DFT results

formula  symmetry  system  theory  remark  result
LaNi$_4$Si (lanthanum nickel silicide)  Cmmm  r2SCAN-optimized geometry with lattice parameters c < a < b  PBEsol  -  average Fermi velocity 3.65 ×10⁵ m/s
clean (110) surface of tungsten  -  surface W atom (bonded to H and 10 W, and to C and Si of the adsorbate; 0.1 Å above the adsorbate-free surface's top heavy atom) beside reacted SiMe3(NHSiMe3) (split into C5H16NSi2 (on W) and CH3 (on W)), surface concentration Γ = 0.88 nm⁻²  r2SCAN+rVV10  other products may be lower  length of the W–H bond 2.21 angstrom; W-W bond length (min) 2.73 angstrom; maximum W–W bond length 3.23 angstrom; length of the W-C bond to the adsorbed species 2.51 angstrom; length of the W-Si bond to the adsorbed species 2.67 angstrom
the asymmetric 43° grain boundary (-5 -3 4)/(0 -1 3) in θ-CuAl2  -  -  PBEsol + Landauer transport  the same calculation in r2SCAN missed its lab check on pure metals' clean boundaries  specific resistance 0.786 fΩ m²; average electron reflection coefficient, incident from the ($\bar{5}$ $\bar{3}$ 4) grain 42.4 %; average electron reflection coefficient, incident from the (0 $\bar{1}$ 3) grain 48.0 %; ballistic Landauer conductance per unit area 0.5746 ×10¹⁵ S/m²
surface reaction cyclo[CH(O)CH$_2$CH$_2$CHCHCH$_2$CH$_2$CH](ads) → cyclo[CCH$_2$CH$_2$CHCH(O)CH$_2$CH$_2$CH](ads) + H(ads) on Ir(211)  -  -  r2SCAN+rVV10//rev-vdW-DF2  the same calculation in rev-vdW-DF2 missed its lab check; the top lies below the separated reactants or products  transition-state energy relative to the adsorbed reactant -0.01 eV
Si(111) with one H on each top Si atom  -  etch step (*Si)GeCl3 + HF(g) → *SiH + GeCl3F(g) (HF breaking the last Ge-Si back bond), 1.15 nm² surface cell  r2SCAN+rVV10  not checked against measurements  adsorption energy before reaction (negative if bound) -0.27 eV; overall reaction energy, separated reactants to separated products 0.24 eV; ΔE$_{rxn}$ (separated reactants → adsorbed products, before desorption) -0.01 eV; energy of the desorbed gaseous product relative to its adsorbed state 0.24 eV
the gas-phase dissociation TaF5(C2H4) → TaF4(C2H4) + F  -  -  PBE0-D3(BJ)//ωB97X-D3(BJ)  not checked against measurements  bond dissociation energy at 0 K 5.42 eV
hcp cobalt metal  -  substitutional Ge  PBEsol  -  local moment of the impurity atom -0.1 μ_B; difference in total spin moment between the defective and perfect supercells, M(defect) − M(perfect) -3.4 μ_B
wurtzite GaN with 16.7% Be and 16.7% Sn on the cation sublattice  -  zero pressure, one Ga$_{32}$Be$_8$Sn$_8$N$_{48}$ SQS, single-domain state  HSE06  the same calculation in r2SCAN+rVV10 missed its lab check  piezoelectric strain coefficient d$_{33}$ 3.2 pm/V; piezoelectric strain coefficient d$_{31}$ -1.5 pm/V; piezoelectric strain coefficient d$_{15}$ -2.6 pm/V; substrate-clamped piezoelectric response d33,f along c 2.35 pm/V
O_Nb in the outermost atomic layer of Nb(110)  -  O moves off-site on relaxation  BEEF-vdW on rescaled rev-vdW-DF2 geometries  the same calculation in rev-vdW-DF2 missed its lab check on pure metals; metastable, as the impurity lies lower away from the site  substitution energy of O for Nb (O referenced to gas-phase H$_2$O minus H$_2$, Nb to solid Nb) -0.97 eV; impurity segregation energy, E(this site) − E(same site type 4.6 Å deep) -1.55 eV
gas-phase dissociative electron attachment e⁻ + Me-amd → CH3NC(CH3)NCH2 + H⁻  -  parent molecule: the neutral radical of the N,N'-dimethylacetamidinato ligand  CCSD(T)//ωB97X-D3(BJ)  not checked against measurements  reaction threshold energy from thermochemistry at 0 K 0.95 eV
gaseous AlCl2Br  -  name: bromodichloroaluminium  ωB97X-D3(BJ)  -  vibrational zero-point energy 0.124 eV
a-In–Ga–Zn–O with cation ratio In:Ga:Zn = 3:1:2  -  O atom (bonded to 1 In and 3 Zn; 3.07 Å from the defect) at interstitial H (charge -1; as H on metal; nearest metals Zn at 1.6 Å, Zn at 1.7 Å, Ga at 3.1 Å, In at 3.3 Å and In at 3.3 Å)  r²SCAN  such values missed their lab check; a learned potential made the glass; usually not the lowest form at this charge  electric quadrupole coupling constant C_Q of the O-17 nucleus -2.09 MHz; η (EFG) 0.37
CH$_3$CN on Cu(111)  -  -  optB88-vdW//rev-vdW-DF2  the same calculation in rev-vdW-DF2 missed its lab check on binding energies  Gibbs adsorption energy within the harmonic approximation at 200 °C and 10 Pa 0.58 eV; Gibbs adsorption energy within the harmonic approximation at 300 °C and 10 Pa 0.80 eV; Gibbs adsorption energy within the harmonic approximation at 400 °C and 10 Pa 1.00 eV
amorphous Ga2O3  -  O atom (bonded to 3 Ga; 2.78 Å from the defect) at an O vacancy holding one H (charge +1; as H on metal; the missing O was bonded to 3 Ga; nearest metals Ga at 1.8 Å, Ga at 2.0 Å, Ga at 2.3 Å, Ga at 3.1 Å and Ga at 3.2 Å)  r²SCAN  not checked against measurements; a learned potential made the glass; without the cell's charged background, about 0.2 eV higher per unit of positive charge; with the core hole its sign may differ  ΔE$_B$(O 1s, initial state) with respect to the pristine-film O average 0.09 eV; initial-state ΔBE(O 1s) vs. the same atom without the defect -0.64 eV
hydroxylated monoclinic HfO$_2$($\bar{1}$11) surface (2.3 terminal OH/nm², 2.3 bridging OH/nm²)  -  O atom (bonded to C and Si, and to Hf of the surface; one of 2 alike) of intact adsorbed SiPh(OMe)3, surface concentration Γ = 0.76 nm⁻²  PBEsol ΔSCF on r2SCAN+rVV10 geometries  not checked against measurements  core-level O 1s binding-energy shift (relative to O bonded to C and Si in gaseous SiPh(OMe)3) -0.25 eV
bare NiSi(010), in the setting Pnma, whose b is the shortest axis  -  Br atom (in Br3Si; bonded to Si; one of 2 alike) of reacted SiBr4 (split into Br3Si (on Ni and Si) and Br (on Si)), coverage 0.89 per nm²  r2SCAN ΔSCF on r2SCAN+rVV10 geometries  not checked against measurements; the thin slab distorts; the surface is metastable, as it has a lower form; other products may be lower  chemical shift of the bromine 3d5/2 binding energy relative to bromine bonded to silicon in SiBr$_4$ vapour, corrected by adding the work function of the adsorbate-free surface -2.12 eV; ΔBE_initial(Br 3d5/2) vs. Br bonded to Si in SiBr$_4$(g), with Φ of the adsorbate-free surface added -0.19 eV; core-hole screening part of the Br 3d5/2 CLS relative to Br bonded to Si in an isolated SiBr$_4$ molecule, with the pre-adsorption surface work function added to the binding energy -1.93 eV
gaseous GeH2(GeH3)  -  name: (germyl)dihydridogermanium  ωB97M-V//ωB97X-D3(BJ)  -  Ge-centred 4p character of the orbital holding the additional electron in the structurally relaxed anion 69 %; Ge-centred 4s character of the orbital holding the additional electron in the structurally relaxed anion 20 %; H-centred 1s character of the orbital holding the additional electron in the structurally relaxed anion 10 %; rms radius of the added electron's orbital at the anion equilibrium geometry 2.0 angstrom
one K atom on free-standing monolayer 1H-MoTe2 with one Te vacancy in the upper face  -  -  RPBE on r2SCAN+rVV10 geometries  the same calculation in r2SCAN+rVV10 missed its lab check  adsorption energy at the most stable site, relative to the isolated atom (positive = bound) 1.86 eV; relative energy of the permeation transition state (reference: isolated atom) 3.70 eV; energy at the global minimum site vs. adatom on the pristine sheet -1.04 eV; energy at the through-sheet saddle point with respect to an adatom on the defect-free sheet 4.52 eV
amorphous gallium zinc oxide with an atomic Ga:Zn ratio of 1:5  -  Ga atom (bonded to 4 O at 1.83 to 1.93 Å), defect-free quenched configuration #1  r2SCAN with semicore states  such values missed their lab check; a learned potential made the glass; the sign means little, as η is near 1  ⁷¹Ga quadrupole coupling C_Q (eQV_zz/h) 15.0 MHz
a-In–Ga–Zn–O with cation ratio In:Ga:Zn = 1:2:1  -  Zn atom (bonded to 4 O; 3.53 Å from the defect) at an O vacancy holding one H (charge +1; as H on metal; the missing O was bonded to 1 In, 1 Ga and 1 Zn; nearest metals Ga at 1.7 Å, Zn at 1.9 Å, In at 2.9 Å, Zn at 3.5 Å and Ga at 3.5 Å)  r²SCAN  such values missed their lab check; a learned potential made the glass; includes a lasting rearrangement of the glass  ⁶⁷Zn quadrupolar coupling constant C_Q 19.8 MHz; η (EFG) 0.73
Pb2ZrTiO6  R3m  As on Zr's site  r2SCAN with HSE06 band edges  this method missed its lab check on levels  no-phonon line energy for electron trapping by the defect in charge state 0 2.14 eV; Franck–Condon shift for electron capture at charge 0 1.18 eV; mean phonon energy ħω for electron capture at q = 0 73 meV; classical electron capture barrier ΔE$_b$ (initial charge 0) 0.20 eV; PL FWHM (300 K, electron capture, initial charge 0) 0.73 eV
amorphous indium zinc oxide with an atomic In:Zn ratio of 1:1  -  O atom (bonded to 1 In and 3 Zn; 3.51 Å from the defect) at interstitial H (charge -1; as a hydroxyl; nearest metals Zn at 2.4 Å, Zn at 2.4 Å, Zn at 2.5 Å, In at 2.7 Å and In at 3.0 Å)  r²SCAN  such values missed their lab check; a learned potential made the glass; it may ionize in a larger cell; metals trap two of the electrons, and in HSE06 such forms are almost never as stable as charge +1  electric quadrupole coupling constant C_Q of the O-17 nucleus 3.38 MHz; η (EFG) 0.37
the reaction SiH3CH3* → CH3* + SiH3* on Si-terminated ZrSi2(021) (axes c < a < b)  -  -  optB88-vdW//rev-vdW-DF2  not checked against measurements  energy change of the surface reaction, each species adsorbed on its own -1.18 eV
[Zr(H$_2$NSO$_3$)(OH)$_3$(H$_2$O)$_3$] (solvent: water)  -  capped octahedral, singlet, ligand bound by 1 sulfuryl O; ligand, in any protonation state: sulfamate  ωB97M-V/SMD//B3LYP-D4 with no outer waters  -  ε$_{HOMO}$ -10.653 eV; LUMO energy (may be a diffuse state) 0.540 eV; continuum solvation energy -209.7 kJ mol⁻¹; total dipole μ$_{tot}$ 12.99 D
Rh$_3$Te$_4$ (rhodium telluride)  C2/m  r2SCAN-optimized geometry with lattice parameters b < c < a  LAK + Boltzmann transport with a constant mean free path  the same calculation in r2SCAN missed its lab check; a component's sign depends on the scattering that is assumed  directionally averaged low-field Hall coefficient R$_0$ at T = 295 K 3.43 ×10⁻¹⁰ m³/C
an isolated pair of neutral Y and Bi atoms  -  lowest electronic state found, classical scattering by the repulsive part of the potential, Y striking Bi at rest, by laboratory energy  scalar-relativistic r2SCAN  not checked against measurements  elastic stopping cross section at 143 eV 356 eV Å²; elastic stopping cross section at 428 eV 667 eV Å²; elastic stopping cross section at 1425 eV 1250 eV Å²; elastic stopping cross section at 4276 eV 2050 eV Å²
TiSi (titanium monosilicide)  Pnma  interstitial O atom  r²SCAN  not checked against measurements  E$_f$ − E$_f$,min for O sites, Ti-rich limit bounded by zero native defect formation energy 2.52 eV; E$_f$ − E$_f$,min for O sites, Si-rich limit bounded by zero native defect formation energy 0.48 eV; formation energy relative to the most stable O site, at the midpoint of the chemical potential range 0.77 eV
single Ni adatom on monolayer MoS2 under 1.5% of biaxial tension  -  -  rev-vdW-DF2  the same calculation in r2SCAN+rVV10 missed its lab check on barriers  hopping barrier along the easiest diffusion direction 0.789 eV
freestanding (101)-oriented ZrO$_2$ thin film 8 cation layers thick, cut from the ferroelectric orthorhombic Pca2_1 phase  -  polar direction c, strained -3% along both in-plane directions, no surface passivation, sides designated by the polarization of the bulk-truncated slab  r2SCAN on r2SCAN+rVV10 geometries  not checked against measurements; the film left that phase as it relaxed, and what it became depends on the search  surface excess energy per unit area, averaged over both sides and referenced to the equally strained crystal 1.667 J m⁻²; total energy minus that of the strain-free bulk P21/c structure 591.5 meV per cation; vacuum level difference between the polar faces (positive minus negative) 0.00 eV
hydroxyl-terminated cubic bixbyite Y$_2$O$_3$(111) carrying 3.1 bridging OH groups per nm², after 2.1 OH groups per nm² were each replaced by one Cl  -  1.94 nm² surface cell  r2SCAN+rVV10  -  change in vacuum level on surface modification, aligned to the potential in the slab interior 1.28 eV
aqueous-phase Ti–O bond breaking by the HF$_2$⁻ anion in titanium silicate modeled by the Ti(OH)$_3$-OSi(OH)$_3$ cluster  -  pathway other than the lowest located, new ligand first coordinates at the metal center, 3 additional waters treated explicitly, 1 molar etchant  LC-ωPBE-D3(BJ)/SMD//B3LYP-D4  this method missed its lab check; the metal has fewer neighbors than in many solids, so may react far more easily than its film; the metal may hold too few waters; ωB97M-V's barriers on metals are below measured ones; forms with a further bridge, which can be much lower, were left out  activation free energy at 25 °C (largest rise from the reactants or any earlier minimum) 55.1 kJ mol⁻¹
gaseous FeCl2(CO)  -  name: carbonyldichloroiron  ωB97M-V//ωB97X-D3(BJ)  -  Fe-centred 3d character of the orbital holding the additional electron in the structurally relaxed anion 56 %; C-centred 2p character of the orbital holding the additional electron in the structurally relaxed anion 18 %; O-centred 2p character of the orbital holding the additional electron in the structurally relaxed anion 11 %; Cl-centred 3p character of the orbital holding the additional electron in the structurally relaxed anion 11 %; rms radius of the added electron's orbital at the anion equilibrium geometry 1.6 angstrom